Calculations on Nb2 O7 V1 in Pnna with r2SCAN+U+rVV10 yield an atomic volume of 11.3 Å³ per atom.

With DFT-r2SCAN, we obtain for Y2CuHfO6 in P21/c an atomic volume of 12.2 Å³ per atom.

With r2SCAN+rVV10, we obtain for Ba1 Bi2 In4 Na2 Sb2 in R-3m a total magnetic moment per atom of 0.00 μB per atom.

With DFT-r2SCAN, we obtain for Cu4PdAl5O10 in C2/m an E_form of -2.26 eV/atom.

Calculations on Al1 Hf6 P2 in P21/c with r2SCAN+rVV10 yield an E_form of -0.90 eV/atom.

Calculations on Fe3 O6 Rh1 in Cm with r2SCAN+U yield an atomic volume of 11.2 Å³ per atom.

Calculations on alpha-cristobalite aluminium orthophosphate with DFT-r2SCAN yield a K0 of 12 GPa. Experiment gives AlPO4 (berlinite, P3121) a bulk modulus of 29.3 GPa (298 K, adiabatic, constant electric field).

Calculations on InGeSb in Pbcn with r2SCAN+rVV10 yield an E_form of -0.06 eV/atom.

Calculations on N2 Nb1 V1 in P63/mmc (double counting: fixed, bands: r2scan, kelvin: 600) with r2SCAN+DMFT at 600 K with a fixed double counting yield a magnetic-ion character at the poorer band edge in DMFT, set to 0 if gapless or if a wide band determines the gap of 0.00 %.

With DFT-r2SCAN, we obtain for ScMo3Mn8Al6C6 in Cm a theoretical density of 5.78 g/cm³, an E_hull (compound itself excluded from the hull) of 63 meV per atom, an E_coh of 4.97 eV/atom and an electronic DOS g(EF) of 0.41 per eV per atom.

Calculations on Cd1 Ge3 Li2 in P3m1 with DFT-r2SCAN yield a theoretical density of 5.03 g/cm³, an E_hull (compound itself excluded from the hull) of 80 meV per atom, an E_coh of 2.78 eV/atom and an electronic DOS g(EF) of 0.26 per eV per atom.

Calculations on a (001) slab of Bi1 Nb1 O6 Re1 in P-1 with DFT-r2SCAN yield an ionization potential (IP) of 3.38 eV.

Calculations on La1 Li1 O2 in P4/mmm with DFT-r2SCAN yield a K0 of 133 GPa.

Calculations on Al1 N5 Zr3 in P21/c with r2SCAN+rVV10 yield an atomic volume of 12.4 Å³ per atom.

With r2SCAN+U+rVV10, we obtain for Cr1 F7 Fe1 in I4/m a theoretical density of 3.68 g/cm³ and an E_hull (compound itself excluded from the hull) of 19 meV per atom.

Calculations on Y2ScZrO5N in R3m with DFT-r2SCAN yield a theoretical density of 4.89 g/cm³, an E_hull (compound itself excluded from the hull) of 66 meV per atom and an E_coh of 7.15 eV/atom.